Calculated properties

According to GGA-PBE, cubic cadmium telluride (+0.5% biaxial strain in the (001) plane) has an energy relative to the unstrained structure of 0.220 meV atom⁻¹ and an average in-plane stress (tensile positive) of 0.190 GPa.
According to GFN1-xTB (tight binding), alpha-gallium nitride (+1.5% biaxial strain in the (0001) plane) has an energy relative to the unstrained structure of 3.810 meV atom⁻¹ and an average in-plane stress (tensile positive) of 3.059 GPa.